Simulation summary

Ba₈As₂S₅ [I4/mmm]; HSE06; calculated band gap: 0.00 eV
PdPtS₂ [P4₂/m]; HSE06 with spin-orbit coupling; calculated band gap: 0.82 eV
C53O [F-43m]; HSE06; calculated band gap: 1.48 eV
RaBaWO₅ [Pnma]; HSE06; calculated band gap: 4.22 eV
GdLu₂H₃O₃ [Pnma]; HSE06; calculated band gap: 3.89 eV
Zn(NH₂)F [P2₁2₁2₁]; HSE06; calculated band gap: 4.98 eV
ZnGaSbTe [Pmn2₁]; G0W0 with spin-orbit coupling; calculated band gap: 1.35 eV
ordered Mg₀.₈₇₅Cd₀.₁₂₅O [P4/mmm]; evGW0; calculated band gap: 4.60 eV
ScV₇O₁₉ [P6₃mc]; DD-r2SCANH; calculated band gap: 5.72 eV
RhTc2O6 [P-31m]; r2SCAN; calculated band gap: 0.00 eV
Li₃AgZn₂Ge₂O₈ [P222]; HSE06; calculated band gap: 2.84 eV
CdZnIn₄Se₄S₄ [F4̄3m]; DD-r2SCANH with spin-orbit coupling; calculated band gap: 2.02 eV
Ce₁₅BiO₃₂ [Im3̄m]; HSE06; calculated band gap: 0.60 eV
PbBe3O4 [Ama2]; DD-r2SCANH with spin-orbit coupling; calculated band gap: 4.71 eV
ZrSn(BO₃)₂ [R3̄]; HSE06; calculated band gap: 4.59 eV
Cs₈Na₂In₂OS₇ [P1]; r2SCAN+rVV10; calculated band gap: 2.99 eV
Cs₂Rb₃Sr₂Ta₂O₈F₃ [C2]; HSE06; calculated band gap: 5.06 eV
BaSrSi4 [Pnma]; HSE06; calculated band gap: 1.19 eV
Ba₄IrO₇ [Pc]; HSE06; calculated band gap: 2.00 eV
Cs₄NbAlAs₄ [I222]; HSE06; calculated band gap: 1.09 eV
Ir₂CuGe [Fm3̄m]; PBEsol; calculated band gap: 0.00 eV
Ba₂ScS₃ [C2/m]; HSE06; calculated band gap: 0.00 eV
CdB₂O₄ [Pccn]; HSE06; calculated band gap: 5.29 eV
NaLuO2 [R-3m]; DD-RSH-CAM with spin-orbit coupling; calculated band gap: 7.33 eV
Si₃AsP₂ [C2/m]; HSE06; calculated band gap: 2.15 eV
Mg₇Ga₈SiSe₁₂S₈ [P3m1]; HSE06+D3; calculated band gap: 0.43 eV
ThZr2O6 [P-1]; HSE06; calculated band gap: 5.56 eV
GdSc₂₂CrTe₁₂Se₂₄ [Pmm2]; HSE06; calculated band gap: 1.30 eV
LiSb(BO₃)₂ [R3̄]; HSE06; calculated band gap: 5.87 eV
Ta₃Ge [P4/nmm]; r2SCAN; calculated band gap: 0.00 eV; vs experiment: Ta3Ge (A15 (Cr3Si type), Pm-3n): band gap = 0 eV (a metal, no gap)
ThSi₃N [P3̄m1]; r2SCAN; calculated band gap: 0.65 eV
LiCa₆LaTi₈O₂₄ [Pm]; PBE0; calculated band gap: 4.74 eV